Calculated properties

Calculations on Ba2SrAu3O6 (C2/m) with TM yield a DOS within ~0.4 eV of EF of 1.108 states/eV per atom and an energy relative to the composition-weighted average of BaAuO2 and SrAuO2 in their R-3m forms of 0.915 meV/atom.
With r2SCAN meta-GGA, we obtain for a Ca substitutional on Ba (Ca_Ba) (4-fold site) in ordered Ba2.5Sr0.5Mg2 (P4/mmm) (substituted fraction x = 1/20) a cell parameter a of 4.368 angstrom, a c of 23.79 angstrom, a mean dopant-site bond length (CN = 4) of 3.510 angstrom and a change in cell volume per atom of -1.519 %.
With HSE12, we obtain for a nanosheet of Hf3S5Te (P31m) (4L) (remark: doubtful) an electron affinity χ of 4.74 eV.
With r2SCAN meta-GGA, we obtain for the (110) surface of ScZrRuIn (P4mm) (6.8 Å film) an avg. NN distance rNN of 2.818 angstrom, a geometric slab thickness excluding atomic radii of 4.830 angstrom and a shortest interatomic contact of 2.633 angstrom.
With DFT (PBEsol), we obtain for the (100) surface of Si4CGe3 (I-42m) (13.1 Å film) an ionization energy of 4.78 eV.
Calculations on the (10-10) surface plane of Sc2RhGa3 (P6_3/mmc) (thickness t = 9.1 Å) with r2SCAN meta-GGA yield a DOS within ~0.2 eV of EF of 0.514 states/eV per atom.
With MS0, we obtain for Y4As3Te (Pmmm) a DOS within ~0.4 eV of EF of 0.233 states/eV per atom.
With HSEsol, we obtain for Mg2ZrRh (C2/m) a DOS within ~0.4 eV of EF of 0.423 states/eV per atom.